DFT results

tetragonal Al3Hf [#139], isolated [100] nanowire with a diameter of 0.81 nm, made, D022, Al9Hf3 per repeat unit (12 atoms), T = 300 K, conduction along the nanowire axis by PBEsol on rescaled r²SCAN geometries (remark: not checked against measurements; functionals differ widely on its moments) → ballistic conductance (Fermi level shifted by -0.2 eV) 3.93 G₀, ballistic conductance (Fermi level shifted by -0.1 eV) 4.08 G₀, ballistic conductance (Fermi level shifted by +0.1 eV) 3.48 G₀, ballistic conductance (Fermi level shifted by +0.2 eV) 3.97 G₀
hexagonal rhenium (Re) [#194], isolated [0001] nanowire with a diameter of 1 nm, made, 24-atom repeat unit, axial transport at 300 K by PBEsol on rescaled r²SCAN geometries (remark: not checked against measurements) → ballistic conductance (Fermi level shifted by -0.2 eV) 12.2 G₀, ballistic conductance (Fermi level shifted by -0.1 eV) 12.4 G₀, ballistic conductance (Fermi level shifted by +0.1 eV) 12.6 G₀, ballistic conductance (Fermi level shifted by +0.2 eV) 10.1 G₀